Calculated properties

Be$_2$GeSiP$_4$ (space group I-4) | r2SCAN+rVV10 | magnetic moment: 0.0 μB/atom
Ni4GeO6 (space group Pmma) | HSE06 hybrid DFT | magnetic moment: 0.0 μB/atom
Li3LaAs2 (space group Pmn21) | r2SCAN meta-GGA | magnetic moment: 0.0 μB/atom
Mn17O4(AsO6)2(AsO4)4 (space group P-1) | r2SCAN+U | magnetic moment: 0.0 μB/atom
Mg$_3$Rh$_2$Pt$_2$Hg$_2$H (space group I4/mmm) | DFT (PBEsol) | magnetic moment: 0.0 μB/atom
BSe (space group Cmc21) | r2SCAN+D4 | magnetic moment: 0.0 μB/atom
PbLu$_2$S$_4$ (space group Fd-3m) | r2SCAN+rVV10 | magnetic moment: 0.0 μB/atom
CuAlPI (space group R3m) | HSE06+D3 | magnetic moment: 0.0 μB/atom
LaInN$_2$ (space group Pna2$_1$) | HSEsol | magnetic moment: 0.0 μB/atom
TiBr3 (space group Fddd) | r2SCAN+rVV10 | magnetic moment: 0.0 μB/atom
Cu2Zn3SiS6 (space group Cm) | HSE06 hybrid DFT | magnetic moment: 0.0 μB/atom
CsY$_2$AuO$_4$ (space group P-3m1) | r2SCAN meta-GGA | magnetic moment: 0.0 μB/atom